DFT results

HSE06 run on Cs₃Y₂PdSb₃ (Pmmn) finished: computed minimum direct band gap = 1.39 eV
r2SCAN run on Cu₂MgTcO₄ (C2/c) finished: computed minimum direct band gap = 1.33 eV
r²SCAN+U run on BaUTiO₆ (P4/nmm) finished: computed minimum direct band gap = 2.11 eV
HSE06 run on Mg₂Be₂ZrN₄ (R3̄m) finished: computed minimum direct band gap = 3.07 eV